compound; system; method; remark; result
single oxygen vacancy flanked by 2 N that substitute for 2 O, near the interface of amorphous Al₂O₃ on amorphous InGaZnO₄; 0.4 Å into the amorphous Al2O3 from interface 2; r2SCAN meta-GGA; "one site in one model; a nearby site is lower; a lower state of another sort isn't counted; includes a wider rearrangement of the stack; an unsure charge correction; the same calculation in HSE06 missed its lab check"; thermodynamic charge-state transition energy (+4/+3) measured from the valence band top of amorphous InGaZnO₄ 1.13 eV
hydrogen interstitial close to the amorphous HfO₂/amorphous InGaZnO₄ interface; 1.0 Å into the amorphous InGaZnO4 from interface 2, bonded to 1 O at charge +1, bonded to 1 Hf + 1 In at charge -1; HISS; "one site in one model; one charge is only metastable; includes a wider rearrangement of the stack; the same calculation in HSE06 missed its lab check"; thermodynamic charge-state transition energy (+1/-1) measured from the valence band top of amorphous InGaZnO₄ 4.54 eV